DFT results

HISS gives CoPdAu2Ni3 in Imm2 (remark: doubtful: it includes the strain energy of another functional's geometry) a formation energy referenced to the Imm2 phases of CoPd3Ni3 and CoAu3Ni3 of -6.303 meV per atom.